According to HSE06, ZnSiSe3 [R-3, rhombohedral] has an elastic constant C13 of 3.36 GPa, an elastic constant C33 of 9.26 GPa, an elastic constant C44 of 2.00 GPa and a Poisson's ratio (Hill average) of 0.273.

According to PET-OMat-S (machine-learned potential), LuScV2O8 [I-4, tetragonal] has a volume of 11.2 Å³ per atom.

At the SevenNet-0 (machine-learned potential) level, Sc4N3 [I4/mmm, tetragonal] (remark: without LO-TO splitting) shows a highest zone-center phonon of 542 cm⁻¹.

According to HSE06, CaFe2Al3 [P4/mmm] (+1.12% shear strain between [110] and [001]) has a calculated band gap of 0.00 eV.

At the LDA level, ZrTeHI [R3m, rhombohedral] shows a shear modulus (Hill average) of 26.10 GPa, a Young's modulus (Hill average) of 64.45 GPa, an elastic constant C11 of 139.4 GPa, an elastic constant C12 of 33.76 GPa and an elastic constant C13 of 10.97 GPa.

According to PBEsol, ordered MgS0.2Se0.8 [Immm, orthorhombic] has a calculated band gap of 1.78 eV.

According to r2SCAN, BaPd2Al3 [P6/mmm, hexagonal] has a density of states within about 0.2 eV of the Fermi level of 0.660 states/eV per atom, a Drude plasma energy (mean over directions) of 5.630 eV, a Drude plasma energy (along c) of 6.620 eV, a resistivity times mean free path, ρλ (mean over directions) of 10.40 10⁻¹⁶ Ω m², a resistivity times mean free path, ρλ (in the basal plane) of 11.57 10⁻¹⁶ Ω m² and a resistivity times mean free path, ρλ (along c) of 8.649 10⁻¹⁶ Ω m².

At the WC level, LaAuSeTe [R-3m, rhombohedral] shows a calculated band gap of 0.00 eV.

According to MACE-MPA-0 (machine-learned potential), Ti3InN [Pm-3m, cubic] has a formation energy of -0.91 eV per atom.

At the HSE06 level, Ge5SSe2Te2 [I4mm, tetragonal] shows a calculated band gap of 0.54 eV.

According to PBEsol, TiSi2C3 [P63mc, hexagonal] (+1% uniaxial strain along [0001]) has a calculated smallest direct gap of 1.504 eV.

According to optB88-vdW, InNbCu4 [F-43m, cubic] (remark: doubtful: a missing or small moment may come from starting with too little spin, or none) has a density of states within about 0.2 eV of the Fermi level of 1.231 states/eV per atom and a largest spin moment on one atom of 0.001 μB.

According to rev-vdW-DF2, HfSeH2 [R-3m] has a lowest optical phonon at the zone centre (negative if imaginary) of 44.18 cm⁻¹.

At the PBEsol level, Ga2AlP2As [P-3m1, trigonal] (at 4.5 GPa) shows a change in volume of -4.244 %.

At the PBEsol level, HgSc4As4Se [R3m] (+1.5% uniaxial strain along [11-20]) shows a lowest optical phonon at the zone centre (negative if imaginary) of 11.52 cm⁻¹.

At the G0W0+BSE level, potassium indium tungstate [P-3m1, trigonal] shows a binding energy of the lowest direct exciton of 2.307 eV, an energy of the lowest bright exciton of 4.752 eV and a refractive index at 589 nm with excitons of 1.762.

At the HSE06 level, V2BC [Amm2, orthorhombic] (remark: without LO-TO splitting) shows a highest zone-center phonon of 682 cm⁻¹.

At the MACE-MPA-0 (machine-learned potential) level, SrIrRhSe6 [P312] shows an elastic constant C44 of 20.22 GPa, a Poisson's ratio (Hill average) of 0.352, a longitudinal speed of sound in a polycrystal of 3.508 km/s, a transverse speed of sound in a polycrystal of 1.677 km/s and an elastic Debye temperature of 194.5 K.

At the PBEsol level, Ti2ZnGe3 [Amm2, orthorhombic] (+1% biaxial strain in the (100) plane) shows a calculated band gap of 0.00 eV.

According to HISS+SOC, Cs3AuC4N4 [R3c, rhombohedral] has a calculated band gap of 5.88 eV.

At the r2SCAN level, PrAuSi [P63mc, hexagonal] shows a density of states within about 0.2 eV of the Fermi level of 0.890 states/eV per atom, a spin polarisation near the Fermi level of 80.16 % and a largest spin moment on one atom of 2.133 μB.

At the HSE06 level, Tl4H3F [I4/mmm, tetragonal] shows a volume of 20.8 Å³ per atom.

According to HSEsol, Rh2In2Sn [P-3m1, trigonal] (-1.5% biaxial strain in the (0001) plane) (remark: without LO-TO splitting) has a highest zone-center phonon of 221 cm⁻¹.

At the SCAN level, Cs2H2FCl3 [Fmm2, orthorhombic] (+2.4% uniaxial strain along [100], other dimensions held) shows a calculated smallest direct gap of 5.331 eV.